First-principles data

| crystal | symmetry | case | method | computed lowest direct bandgap [eV] |
|---|---|---|---|---|
| C₂H₄N₂Se₂ | No. 14 | keeping the C₂H₄N₂S₂ lattice | DD-RSH-CAM+SOC | 3.511 |